First-principles data

amorphous indium gallium oxide with an atomic In:Ga ratio of 1:5, Ga atom (bonded to 4 O; 3.89 Å from the defect) at interstitial H (charge +1; as a hydroxyl; nearest metals Ga at 2.3 Å, Ga at 2.6 Å, Ga at 2.8 Å, Ga at 2.8 Å and Ga at 2.8 Å)
functional: r2SCAN meta-GGA
remark: such values missed their lab check; a learned potential made the glass
C_Q(⁷¹Ga): 17.3 MHz
EFG tensor asymmetry: 0.31

amorphous Ga-Zn oxide (Ga:Zn = 2:1), Ga atom (bonded to 4 O; 3.81 Å from the defect) at an O vacancy (charge 0; the missing O was bonded to 2 Ga and 1 Zn; nearest metals Zn at 1.3 Å, Ga at 1.6 Å, Ga at 2.8 Å, Ga at 3.2 Å and Ga at 3.5 Å)
functional: r2SCAN meta-GGA
remark: such values missed their lab check; a learned potential made the glass; includes a lasting rearrangement of the glass
C_Q(⁷¹Ga): -20.1 MHz
EFG tensor asymmetry: 0.46

amorphous gallium zinc oxide with an atomic Ga:Zn ratio of 5:1, Ga atom (with a share of the trapped electrons; neighbours O at 1.84, 1.91 and 1.97 Å; nearest metal Ga at 2.48 Å; 2.69 Å from the defect) at interstitial H (charge -1; as a hydroxyl; nearest metals Ga at 2.4 Å, Ga at 2.5 Å, Ga at 2.5 Å, Ga at 2.7 Å and Ga at 2.9 Å)
functional: HSE06 on r²SCAN geometries
remark: such values missed their lab check; a learned potential made the glass; metals trap two of the electrons; includes a lasting rearrangement of the glass
C_Q(⁷¹Ga): -22.9 MHz
EFG tensor asymmetry: 0.30

glassy Ga₂O₃, Ga atom (neighbours O at 1.79, 1.88 and 1.88 Å; H at 1.62 Å; nearest metal Ga at 3.09 Å; 1.62 Å from the defect) at an O vacancy holding one H (charge +1; as H on metal; the missing O was bonded to 3 Ga; nearest metals Ga at 1.9 Å, Ga at 2.0 Å, Ga at 2.4 Å, Ga at 2.8 Å and Ga at 3.6 Å)
functional: HSE06 on r²SCAN geometries
remark: such values missed their lab check; a learned potential made the glass; the sign means little, as η is near 1
C_Q(⁷¹Ga): 18.0 MHz
EFG tensor asymmetry: 0.92

amorphous indium gallium oxide with an atomic In:Ga ratio of 1:2, Ga atom (bonded to 4 O; 3.10 Å from the defect) at an O vacancy (charge +2; the missing O was bonded to 3 Ga; nearest metals Ga at 1.9 Å, Ga at 2.1 Å, Ga at 2.4 Å, Ga at 3.1 Å and In at 3.3 Å)
functional: r2SCAN meta-GGA
remark: such values missed their lab check; a learned potential made the glass
C_Q(⁷¹Ga): 11.1 MHz
EFG tensor asymmetry: 0.54

amorphous gallium zinc oxide with an atomic Ga:Zn ratio of 1:5, Ga atom (bonded to 4 O; 3.99 Å from the defect) at an O vacancy holding two H (charge 0; as two H on metals; the missing O was bonded to 4 Zn; nearest metals Zn at 2.0 Å, Zn at 2.1 Å, Zn at 2.4 Å, Zn at 2.8 Å and Zn at 2.9 Å)
functional: LAK on r²SCAN geometries
remark: such values missed their lab check; a learned potential made the glass; includes a lasting rearrangement of the glass
C_Q(⁷¹Ga): -11.2 MHz

a-InGaZnO (In:Ga:Zn = 1:2:1), Ga atom (bonded to 5 O at 1.83 to 2.05 Å), defect-free, melt-quenched sample 5
functional: LAK on r²SCAN geometries
remark: such values missed their lab check; a learned potential made the glass
C_Q(⁷¹Ga): -20.7 MHz

a-InGaZnO (In:Ga:Zn = 2:3:1), Ga atom (bonded to 4 O at 1.84 to 1.94 Å), defect-free, melt-quenched sample 4
functional: r²SCAN with semicore states
remark: such values missed their lab check; a learned potential made the glass
C_Q(⁷¹Ga): 17.9 MHz